crystal & space group & system & method & remark & result \\
\hline
Σ11 (554)/(-1-18)[1-10] asymmetric tilt grain boundary in bcc W & - & - & DFT (r2SCAN) & not checked against measurements & work of separation to the crystal's plain, relaxed faces 5.29 J/m²; work of cleaving the perfect crystal on the boundary's planes 8.12 J/m² \\
CoSi & P213 & interstitial C, most stable site, C next to 2 Si and 3 Co, C taken from diamond & DFT (r2SCAN) & not checked against measurements & solution energy (without zero-point energy) 4.41 eV \\
a free-standing (001) film of 3 cation layers cut from polar orthorhombic (Pca21) HfO2 & - & polar axis c, with 1 × (F⁻ added on the positive face and O replaced by F on the negative face) per 26 Å² cell & r²SCAN+rVV10 & not checked against measurements & mean bond length of O bound to 4 cations (at the polarization's positive face) 2.19 Å; mean Bader charge of O bound to 4 cations (at the polarization's positive face) -1.34 e \\
Si(111) with a full monolayer of H, one bound to each top Si atom & - & surface Si atom (bonded to H and 2 Si, and to O of the adsorbate; 0.3 Å above the adsorbate-free surface's top heavy atom) beside reacted MoO2Cl2 (split into Cl2MoO (on H and Si) and O (on Si)), surface coverage 0.87 nm⁻² & PBEsol ΔSCF on r²SCAN+rVV10 geometries & its lab check passed, but had no case like this; other products may be lower & core-level Si 2p3/2 binding energy (from the vacuum level of the adsorbate-free surface, calibrated to one measured line) 104.96 eV; core-level Si 2p3/2 binding-energy shift (relative to the substrate's own line) 0.83 eV \\
amorphous SiOC (9 at.% C, no H, modeled as Si$_{42}$C$_{10}$O$_{64}$) & - & reaction Si-O + H2O → Si-OH + H-O of one molecule with one Si-O bond, site selected as typical, Si–O distance 1.63 Å, first shell of 4 O for the attacked Si and 2 Si for the leaving O, Si–O–Si = 134° & r²SCAN on r²SCAN+rVV10 geometries & not checked against measurements; the glass is a bond-switching model & energy of the molecule beside the bond before it reacts (relative to the free gas and the empty glass) 0.05 eV \\
GaF3(01-12) at its fivefold site & - & reaction Ga* + 3 F* + SiCl4(g) → Ga vacancy + GaF2Cl(g) + SiFCl3(g) at a top Ga atom (originally bonded to 5 F), 2.01 nm² cell & rev-vdW-DF2//r²SCAN+rVV10 & r2SCAN+rVV10 missed its lab check on which materials etch & overall reaction energy per atom removed 2.85 eV \\
elementary step *CoI → *Co + *I on the Si-terminated (111) surface of CoSi$_2$ & - & - & optB88-vdW//rev-vdW-DF2 & this method puts whole depositions too far uphill & reaction energy (each species adsorbed separately) -0.01 eV \\
Ni(CO)$_3$ adsorbed on Ni-terminated δ-Ni$_2$Si(100) (axes b < a < c) & - & - & rev-vdW-DF2 & this method missed its lab check & formation energy (against Ni(s), CH4(g), H2O(g) and H2(g)) 3.32 eV \\
O vacancy near the amorphous Al$_2$O$_3$/β-Ga$_2$O$_3$($\bar{2}$01) interface & - & 1.1 Å into the amorphous Al2O3 from interface 1, total charge +2, reaction: H in the O vacancy + H on a nearby anion → the vacancy + H2 & HISS + transition-state theory with a kT/h prefactor & one path at one site in one model; the reactants have a lower arrangement; not checked against measurements & log10 of the zero-point-corrected forward rate per second (at 125 °C) 7.9; log10 of the zero-point-corrected forward rate per second (at 400 °C) 10.2 \\
gaseous dmp & - & name: 3-dimethylaminopropyl radical & ωB97X-D3(BJ) & - & Hirshfeld spin population on the N atom 0.00; Hirshfeld spin population on each CH3 group 0.00 \\
layered hexagonal (held flat) AlN with Lu on 16.7% of the cation sites & - & clamped to the wurtzite phase's (0001) plane at -2% biaxial strain, one quasi-random Al40Lu8N48 cell & r²SCAN+rVV10 & not checked against measurements & energy relative to the wurtzite film 536.3 meV per formula unit \\
solid Hf(C5Me5)(BH4)2Cl & - & molecular crystal, P21/c symmetry, primitive-cell Z = 4, hypothetical structure with the Zr analogue as template & rev-vdW-DF2 & this method missed its lab check on differences between like compounds; this functional's sublimation energies depend on the pseudopotentials & static sublimation energy (no vibrations) 110.2 kJ/mol; sublimation enthalpy at 298 K (estimated as the static energy minus 2RT) 105.2 kJ/mol; energy to separate the crystal into unrelaxed molecules 112.2 kJ/mol; energy change of a free molecule on relaxing from its shape in the crystal -2.0 kJ/mol \\
α-cristobalite SiO2(101) with 4.9 F per nm² & - & etch step (*O)3SiF + Cl(g) → (*O)2SiClF + *O• (Cl• breaking the Si-O back bond, from the Si side), 1.63 nm² cell & RPBE//r²SCAN+rVV10 & r2SCAN+rVV10 missed its lab check on barriers; a lower path may exist; semilocal DFT tends to lower or remove radicals' barriers & activation barrier (from the adsorbed state) 1.14 eV; reverse barrier 0.13 eV; overall barrier (largest rise from any state to a later one) 1.28 eV \\
SrTiO$_3$(001) (tetragonal phase, SrO termination, no adsorbates) & - & etch step *OH + *OH → *O + H2O(g) (H2O forming from OH and a neighbouring OH; once the site has reacted with 2 HCl), 1.21 nm^2 surface supercell & HSE06-D3(BJ)//r²SCAN+rVV10 & not checked against measurements; a higher saddle may lie on the way; the initial surface may have a lower form; the product is barely a minimum; the saddle covers only a later part of the step; the saddle covers only part of the step & reverse barrier (from the adsorbed products) 0.02 eV \\
reaction AlClI⁺(g) → AlI(g) + Cl⁺(g) & - & - & ωB97M-V//ωB97X-D3(BJ) & not checked against measurements & dissociation energy at 0 K 8.53 eV \\
epitaxial In$_{0.5}$Ga$_{0.5}$P constrained to the in-plane lattice of its GaAs(001) substrate & - & mean line of the regular Ga atoms inside the In0.5Ga0.5P in a stack & PBEsol ΔSCF on HSE06 geometries & one small model of the interface; the alloy is an ordered stand-in; includes this model's interface dipole & difference of the Ga 2p binding energy from that of gaseous GaCl3 (the solid's counted from the valence band maximum of GaAs, and the gas's from the vacuum level) -9.00 eV \\
SiI$_3$CH$_2$CHCH$_2$* ⟶ SiI$_2$CH$_2$CHCH$_2$* + I* at the Si-terminated (011) facet of RhSi (MnP structure type, lattice constants b < a < c) & - & - & rev-vdW-DF2 & not checked against measurements & reaction energy (each species adsorbed separately) -1.61 eV \\
4-atom Au cluster on the bare GaAs(110) surface & - & most favorable lying-down configuration & r²SCAN+rVV10 & the flat form isn't level & shortest Au-Au distance within the cluster 2.62 Å; shortest distance to a surface As atom 2.36 Å; net Bader charge on the cluster -0.68 e; net Hirshfeld spin moment on the cluster 0.0 μB; adhesion energy against the free cluster frozen in this shape (positive if bound) 5.59 eV \\
ZrVP & Pnma & r2SCAN structure, axes b < a < c & PBEsol + Boltzmann transport with a constant mean free path & not checked against measurements & transverse orbital magnetoresistance Δρ/ρ (averaged over three axes, with field times mean free path at 100 T nm) 3.2 %; transverse orbital magnetoresistance Δρ/ρ (averaged over three axes, with field times mean free path at 1000 T nm) 86 %; longitudinal orbital magnetoresistance Δρ/ρ (averaged over three axes, with field times mean free path at 100 T nm) 1.4 %; longitudinal orbital magnetoresistance Δρ/ρ (averaged over three axes, with field times mean free path at 1000 T nm) 27 % \\
the reaction Ti(N(CH3)2)(NH2)(Cp)* + H* → Ti(NH2)(Cp)* + HN(CH3)2* on N/Ti-terminated TiN(100) & - & - & rev-vdW-DF2 & this method missed its lab check; the saddle is only one stage's, and another may be higher; DFT didn't follow the whole path & activation barrier from the separately adsorbed reactants 1.40 eV \\
layered hexagonal (held flat) GaN with Ca on 8.33% of the cation sites and Ti on 8.33% of the cation sites & - & stress-free, one quasi-random Ga40Ca4Ti4N48 cell & HSE06 on r²SCAN+rVV10 geometries & not checked against measurements & energy relative to the wurtzite phase 359.2 meV per formula unit \\
zinc indium gallium oxide (ZnInGaO$_4$) & R3m, no. 160 & titanium incorporated on the zinc sublattice (Ti$_{\mathrm{Zn}}$), each chemical potential set to the energy per atom of the pure element & hybrid DFT (HSE06) & a hybrid suits this metal reservoir poorly; not checked against measurements & formation energy with Fermi level in mid gap -6.27 eV; most stable charge with Fermi level in mid gap 2 e; formation energy with Fermi level at valence band top (charge +2) -9.31 eV \\
amorphous oxide with a metal composition of In:Ga:Zn = 10:1:1 & - & In atom (neighbours O at 2.15, 2.17, 2.18, 2.18, 2.22 and 2.22 Å; nearest metal In at 3.14 Å; 2.91 Å from the defect) at interstitial H (charge +1; as a hydroxyl; nearest metals In at 2.5 Å, In at 2.6 Å, In at 2.8 Å, In at 2.9 Å and In at 2.9 Å) & HSE06 on r²SCAN geometries & such values missed their lab check, which had only other elements; a learned potential made the glass; the structure isn't a minimum in HSE06; includes a lasting rearrangement of the glass; the sign means little, as η is near 1 & quadrupole coupling C_Q of ¹¹⁵In 85 MHz; field-gradient asymmetry η 0.96 \\
MoOF$_3$(ads) → MoOF$_2$(ads) + F(ads) on Mo(110) at an O precoverage of 10.7 nm⁻² & - & cell cross-section 1.12 nm^2 & optB88-vdW//rev-vdW-DF2 & the same calculation in rev-vdW-DF2 missed its lab check on clean surfaces' barriers; the layer rearranges into a higher form than its reference, and a lower one may exist; the layer has a lower arrangement that the search missed & activation barrier from the adsorbed reactant 0.72 eV \\